Calculated properties

Q: What does r2SCAN+U give for Ca3Cr2O7 (space group Cmc21)?
A: The Ca-projected mean phonon frequency is 208 cm⁻¹, the Cr-projected mean phonon frequency is 325 cm⁻¹ and the O-projected mean phonon frequency is 416 cm⁻¹.

Q: What does HSE06 + spin-orbit coupling give for electrons in CuTaO3 (space group R-3)?
A: The Seebeck coefficient S at T = 600 K and doping concentration 1e+18 cm⁻³ is -811 μV K⁻¹, the Seebeck coefficient S at T = 600 K and doping concentration 1e+19 cm⁻³ is -613 μV K⁻¹, the Seebeck coefficient S at T = 600 K and doping concentration 1e+20 cm⁻³ is -414 μV K⁻¹ and the Seebeck coefficient S at T = 600 K and doping concentration 1e+21 cm⁻³ is -215 μV K⁻¹.

Task: estimate the r2SCAN result for hexagonal Sm₃WO₆(BO₃) (space group P6₃) (at T = 300 K).
Answer: wavenumber below which vibrational modes carry 50% of the heat current 47 cm⁻¹ and wavenumber below which vibrational modes carry 90% of the heat current 129 cm⁻¹

Q: What does r2SCAN+U give for ScInMo2O8 (space group P-3m1) (remark: without LO-TO splitting)?
A: The highest optical phonon frequency at Γ is 980 cm⁻¹.